Calculated properties

SrBa in P63/mmc was studied in HSE06, where its average DOS within approximately ±0.4 eV of the Fermi level equals 1.234 states/eV per atom.
Within PBEsol, a neutral H interstitial in Sc5Sn3 in P63/mcm (32-atom cell) is found to have an average DOS within approximately ±0.4 eV of the Fermi level of 0.731 states/eV per atom.
Within AM05, AgNiPtO4 in Imma is found to have an average DOS within approximately ±0.4 eV of the Fermi level of 0.282 states/eV per atom, an electron spin polarization in an energy window around E_F of 56.01 % and a largest on-site spin moment of 0.739 Bohr magnetons.
Cadmium at the indium position in BiIn2Ti5 in I4/mmm (1 in 8) was studied in PBEsol, where its average DOS within approximately ±0.4 eV of the Fermi level equals 1.023 states/eV per atom.
Antimony at the tellurium position in Sc2GeTe in R-3m (1 in 7) was studied in AM05, where its average DOS within approximately ±0.4 eV of the Fermi level equals 0.307 states/eV per atom.
Aluminum at the zinc position in GaZnRu2Sc4 in R-3m (1 in 4) was studied in PBEsol, where its average DOS within approximately ±0.4 eV of the Fermi level equals 0.550 states/eV per atom.
Ca2PdAl3 in R-3m was studied in r2SCAN, where its average DOS within approximately ±0.4 eV of the Fermi level equals 0.443 states/eV per atom.
Within r2SCAN+rVV10, a neutral nickel vacancy defect (site 3 of 4) in AgNi8Y3 in Cm (36-atom cell) is found to have an average DOS within approximately ±0.4 eV of the Fermi level of 0.779 states/eV per atom.
Phosphorus at the silicon position (site 4 of 6) in Si11C in P-4m2 (1 in 44) was studied in HSE06, where its average DOS within approximately ±0.4 eV of the Fermi level equals 0.111 states/eV per atom.
Within r2SCAN, a neutral N interstitial in TaNb2WP4 in Pmm2 (32-atom cell) (remark: doubtful: the average over energy may be far from the value at the Fermi level itself, and can even change the other way) is found to have an average DOS within approximately ±0.4 eV of the Fermi level of 0.319 states/eV per atom.
Within vdW-DF-C09, Al3CoTi4 in Cm is found to have an average DOS within approximately ±0.4 eV of the Fermi level of 0.974 states/eV per atom.
Within HSE06, sodium at the molybdenum position in MoTaN in P4/nmm (1 in 8) is found to have an average DOS within approximately ±0.4 eV of the Fermi level of 0.238 states/eV per atom.
Cr2Co3Ir3 in Fmmm was studied in PBEsol+SOC (remark: doubtful), where its average DOS within approximately ±0.4 eV of the Fermi level equals 1.108 states/eV per atom, its largest on-site spin moment equals 1.896 Bohr magnetons and its maximum absolute m_orb over all atomic sites equals 0.076 Bohr magnetons.
Within r2SCAN, WMoZr10 in P-1 is found to have an average DOS within approximately ±0.4 eV of the Fermi level of 1.245 states/eV per atom and a formation energy referenced to the C2/m phases of Zr5Mo and Zr5W of -0.081 meV/atom.
Cl substituting for C (4-fold site) in Al8C3N4 in R-3m (1 in 12) was studied in r2SCAN+SOC, where its average DOS within approximately ±0.4 eV of the Fermi level equals 0.090 states/eV per atom.
Within r2SCAN, Ta substituting for Nb (site 2 of 4) in NbGeC2 in P3m1 (8.33% Ta) is found to have an average DOS within approximately ±0.4 eV of the Fermi level of 0.302 states/eV per atom.
Bi2In2Sr2As in C2/m was studied in r2SCAN+SOC, where its average DOS within approximately ±0.4 eV of the Fermi level equals 0.311 states/eV per atom.
Sc3Ca5 in Cmmm was studied in PBEsol, where its average DOS within approximately ±0.4 eV of the Fermi level equals 1.867 states/eV per atom, its arithmetic mean of the Voigt and Reuss shear moduli equals 7.11 GPa, its Young's modulus (Voigt–Reuss–Hill average) equals 19.52 GPa, its Hill-averaged Poisson ratio equals 0.373, its polycrystalline P-wave velocity equals 4.032 km/s and its shear sound speed (polycrystalline) equals 1.814 km/s.
A neutral niobium vacancy defect in NbLaSi3 in P63/mmc (30-atom cell) was studied in HSE06, where its average DOS within approximately ±0.4 eV of the Fermi level equals 0.332 states/eV per atom.
A neutral interstitial nitrogen atom in Co2HfP2 in P-3m1 (30-atom cell) was studied in HSE06, where its average DOS within approximately ±0.4 eV of the Fermi level equals 0.418 states/eV per atom.
Within r2SCAN+D3(BJ)-ATM, a neutral Ag-on-Te antisite (next to 1 Ag and 3 Pt) in Pt3Ag3Te8 in R-3m (28-atom cell) is found to have an average DOS within approximately ±0.4 eV of the Fermi level of 0.522 states/eV per atom.
A neutral magnesium vacancy defect (13-fold site) in PtRh2Mg5 in Pbam (32-atom cell) was studied in HISS, where its average DOS within approximately ±0.4 eV of the Fermi level equals 0.261 states/eV per atom.
Within r2SCAN, fluorine at the boron position in ditungsten boride (W2B) in I4/mcm (1 in 8) is found to have an average DOS within approximately ±0.4 eV of the Fermi level of 0.569 states/eV per atom.
Within r2SCAN+rVV10, 6R-tantalum disulfide is found to have an average DOS within approximately ±0.4 eV of the Fermi level of 0.503 states/eV per atom.